Q: What does r2SCAN+rVV10 shifted to the HSE06 gap give for C7H2BrF4NO in P-1?
A: The n (λ = 589 nm, E at 42° to a) is 1.49, the refractive index at 589 nm in a direction 27° from the b axis is 1.87 and the index of refraction at 589 nm for light polarized 26° from the c-axis is 2.36.

Q: What does r2SCAN+rVV10 shifted to the HSE06 gap give for Cs2NdTbTe4 in P-3m1, no. 164?
A: The ordinary index n_o at 589 nm (E ⊥ c) is 2.86 and the refractive index along the c axis at 589 nm is 2.64.

Task: estimate the r2SCAN shifted to the HSE06 gap result for Rb2GdYO4 in P-3m1, no. 164.
Answer: ordinary index n_o at 589 nm (E ⊥ c) 1.89 and refractive index along the c axis at 589 nm 1.83

Task: estimate the r2SCAN shifted to the HSE06 gap result for Cs2HgF6 in P6_3mc, no. 186.
Answer: ordinary index n_o at 589 nm (E ⊥ c) 1.85 and refractive index along the c axis at 589 nm 1.80

Q: What does r2SCAN+rVV10 shifted to the HSE06 gap give for C8H8Br2N2OSTe in P-1, no. 2?
A: The n (λ = 589 nm, E at 4° to a) is 1.80, the index of refraction at 589 nm for light polarized 13° from the c-axis is 2.41 and the refractive index at 589 nm nearly normal to the ac plane is 2.85.

Q: What does r2SCAN+rVV10 shifted to the HSE06 gap give for BaScTe2F in P4/mmm?
A: The ordinary index n_o at 589 nm (E ⊥ c) is 3.52 and the refractive index along the c axis at 589 nm is 2.58.

Task: estimate the r2SCAN+U shifted to the HSE06 gap result for Ni3(PO4)2 in Cmce.
Answer: refractive index along the a axis at 589 nm 1.86, n_b(589 nm) 1.84 and refractive index along the c axis at 589 nm 1.85

Task: estimate the r2SCAN shifted to the HSE06 gap+SOC result for Ga2AtBr in C2/m, no. 12.
Answer: n_b(589 nm) 2.50, index of refraction at 589 nm for light polarized 6° from the c-axis 2.66 and n (λ = 589 nm, E nearly ⊥ bc) 2.76

Q: What does r2SCAN+rVV10 shifted to the HSE06 gap give for C16H16CuO4 in P-1, no. 2?
A: The refractive index at 589 nm in a direction 40° from the b axis is 1.67, the n (λ = 589 nm, E at 28° to a) is 1.82 and the index of refraction at 589 nm for light polarized 46° from the c-axis is 1.89.

Q: What does r2SCAN+rVV10 shifted to the HSE06 gap give for Ag8SnTe6 in Pmn2_1, no. 31?
A: The refractive index along the a axis at 589 nm is 4.31, the n_b(589 nm) is 3.87 and the refractive index along the c axis at 589 nm is 4.19.

Task: estimate the r2SCAN+U shifted to the HSE06 gap result for LaUO4 in R-3m.
Answer: ordinary index n_o at 589 nm (E ⊥ c) 2.24 and refractive index along the c axis at 589 nm 2.27

Q: What does r2SCAN shifted to the HSE06 gap give for BaAg2PbF8 in I-4, no. 82?
A: The ordinary index n_o at 589 nm (E ⊥ c) is 1.96 and the refractive index along the c axis at 589 nm is 1.90.